DFT results

formula & case & method & remark & nuclear quadrupole coupling constant C_Q of ¹⁷O [MHz] \\
\hline
InGaZnO4 in a low-density amorphous state at 4.75 g/cm³ & O atom (bonded to 2 In and 1 Zn at 1.87 to 2.24 Å), undefected host, quenched structure no. 8 & LAK on r²SCAN geometries & such values missed their lab check; a learned potential made the glass & 4.15 \\